formula; symmetry; functional; reflectivity at 589 nm [%]; refractive index n (λ = 589 nm); imaginary part of the refractive index at 589 nm; refractive index n (λ = 193 nm); imaginary part of the refractive index at 193 nm
Mn2Ir2Ni5; #12; r2SCAN; 65.51; 3.285; 4.443; 1.189; 2.059
Hf3ZrTi2N4; #8; r2SCAN; 51.59; 2.867; 2.956; 2.088; 1.552